* O vacancy with 2 F added, near the interface between amorphous SiO2 and the amorphous InGaZnO4 beneath it (model 2), 0.5 Å into the amorphous InGaZnO4 from interface 2: HSE06 (remark: one site in one model; the defect moves or rebonds away from this site; a lower structure may be missing; not checked against measurements) binding energy (positive if bound) relative to 2 separate atoms of interstitial F 5.4 Å into the amorphous SiO2, Fermi level at the VBM of amorphous InGaZnO4 1.05 eV, interstitial-F binding energy (positive if bound) relative to 2 separate F_i 5.4 Å into amorphous SiO2, Fermi energy at the a-InGaZnO4 gap center 3.68 eV, binding energy (positive if bound) relative to 2 separate atoms of interstitial F 5.4 Å into the amorphous SiO2, Fermi level at the CBM of amorphous InGaZnO4 5.08 eV
* perovskite SrTiO3 with 1 N and 1 F both substituting for O per 4 formula units, lowest arrangement found, stress-free, space group Pm, pseudocubic axes a ≤ b ≤ c: PBEsol on r2SCAN+rVV10 geometries (remark: not checked against measurements; functionals give different space groups) a-axis Born effective charge averaged over the Sr atoms 2.50 e, average Born effective charge of Sr along the b axis 2.54 e, average c-axis Born charge of strontium 2.57 e, a-axis Born effective charge averaged over the Ti atoms 6.74 e, average Born effective charge of Ti along the b axis 6.78 e, average c-axis Born charge of titanium 6.17 e
* adsorbate-free Cu2O(111), ordered monolayer of the phosphonic acid C6H6F9O3P (R-PO(OH)2 → RPO3H* + H*, R = 1H,1H,2H,2H-perfluorohexyl, H* on a surface anion), 2.15 molecules per nm², 2 per cell: optB88-vdW on rev-vdW-DF2 geometries (remark: this kind of calculation missed its lab check; such changes were mostly too negative; a non-stoichiometric surface may be more stable; a proton has passed between the heads, so the equation gives their average form; includes a rearrangement of the surface) coating-induced vacuum level shift without band bending -0.10 eV
* monoclinic (P21/c) ZrO2 with Sc on 3.12% of the cation sites and Nb on 3.12% of the cation sites, stress-free, one quasi-random Zr30ScNbO64 cell: PBEsol (remark: not checked against measurements) direction-averaged optical permittivity 5.35
* Si (silicon), substitutional Ge impurity adjacent to a substitutional Te impurity, charge +2, atom: Ge with 3 Si at 2.39 Å and 1 Te at 2.69 Å, part of the defect: PBEsol ΔSCF on r2SCAN geometries (remark: such values missed their lab check; one k-point can split like atoms by about 0.3 eV; less sure, as charge may have moved towards the hole) Ge 2p core-level binding energy shift relative to substitutional Ge on the Si site in charge state 0 1.12 eV
* the gas-phase dissociative electron attachment e⁻ + Hf(NEtMe)4 → Hf(NEtMe)3⁻ + NEtMe: PBE0-D3(BJ)//ωB97X-D3(BJ) (remark: not checked against measurements) Eth (thermochemical, 0 K) 3.90 eV
* α-quartz silica, Zr replacing Si adjacent to an O-site vacancy, charge +1, spin 1/2, about C1 symmetry, nucleus: O with 2 Si at 1.58 to 1.64 Å, 1.58 Å from the atom with the most spin: HSE06 (remark: this charge is never the stable one) p-projected spin magnetization within the atom's PAW sphere 0.054 electrons
* bare Ru(0001) surface, O atom (bonded to O, and to 2 Ru of the surface) of intact adsorbed O2, coverage 0.99 per nm²: RPBE ΔSCF on r2SCAN+rVV10 geometries (remark: at best metastable, as a reacted form is lower) O 1s binding energy (referenced to the Fermi level, calibrated to one measured line) 531.12 eV
* WH2Cl2⁺ + Cl + 2e⁻ channel in electron ionization of gaseous WH2Cl3: PBE0-D3(BJ)//ωB97X-D3(BJ) (remark: not checked against measurements; a structure keeps a stray imaginary mode) Eth (thermochemical, 0 K) 11.79 eV
* gaseous Mo(acac)2⁺, quartet, cation of: bis(acetylacetonato)molybdenum: ωB97X-D3(BJ) distance from the molybdenum centre to a ligand oxygen atom 1.987 angstrom, smallest O–Mo–O valence angle 85 degrees, maximum O–Mo–O valence angle 123 degrees
* α-AlF3 (11-20), reaction Al* + 3 F* + 2 HCl(g) → Al vacancy + AlFCl2(g) + 2 HF(g) at a top Al atom (originally bonded to 5 F), 1.39 nm² cell: rev-vdW-DF2//r2SCAN+rVV10 (remark: r2SCAN+rVV10 missed its lab check on which materials etch) overall reaction energy, normalised to the number of atoms removed 4.00 eV
* gaseous Ru(OMe)⁻, quintet, anion of: methoxoruthenium: r2SCAN-D4//ωB97X-D3(BJ) (remark: the triplet is spin-contaminated, so the true gap may differ much; a ground state's spin is unsure) Eel(S = 1) − Eel(S = 2) 0.23 eV
* a-InGaZnO4 (cooling rate 3 K/ps), Ga atom (bonded to 4 O; 3.47 Å from the defect) at an O vacancy holding one H (charge -1; as H on metal; the missing O was bonded to 2 In and 1 Ga; nearest metals Ga at 1.5 Å, In at 1.8 Å, In at 2.3 Å, Zn at 3.1 Å and Zn at 3.2 Å): HSE06 on r2SCAN geometries (remark: such values missed their lab check; a learned potential made the glass; it may ionize in a larger cell; metals trap two of the electrons, and in HSE06 such forms are almost never as stable as charge +1) quadrupole interaction constant C_Q of the ⁷¹Ga nucleus 3.8 MHz
* reaction of the F⁻ anion with the silicon nitride model compound Si(NH2)(OH)2-N(SiH3)2 to break the Si–N bond under aqueous conditions, 3 further explicit waters, etchant at 1 mol/L, associative path: PBE0-D3(BJ)/SMD//B3LYP-D4 (remark: this method missed its lab check; ωB97M-V's Si-N barriers are far below those from measured etch rates) largest free energy barrier at 25 °C measured from the reactants or any preceding minimum 78.4 kJ mol⁻¹, log10 of the reaction rate per bond in 1/s from the Eyring equation at 25 °C with 1 M etchant -0.9
* Mo (molybdenum), H_i diffusion, path: the lowest for long-range travel: RPBE (remark: the same calculation in PBEsol missed its lab check) ΔVm (> 0 if the migration barrier rises under compression) 0.1 Å3, strain derivative of the migration barrier for biaxial strain in the (110) plane (tensile positive), minimum over orientations -46 meV/%, biaxial strain sensitivity of the activation energy for migration, (110) plane, tension positive, signed maximum over orientations 10 meV/%, lower limit over orientations of the slope of hopping barrier versus tensile strain, uniaxial loading along [100] -32 meV/%, largest (most positive) strain coefficient of the migration energy among orientations, under uniaxial tension along [100] 15 meV/%
* intermediate in the aqueous oxidation of the Si-H bond of Si(OSiH3)(SiH3)(OH)-H (a cluster model of silicon with oxygen) by HO2⁻, 3 further explicit waters, etchant at 1 mol/L, multistep oxidation; at this point: adduct: ωB97M-V/SMD//B3LYP-D4 Si-H Wiberg bond order (bond to the leaving group) 0.82, central Si atomic charge (IAO) 1.23 e, IAO atomic charge on the departing H atom -0.23 e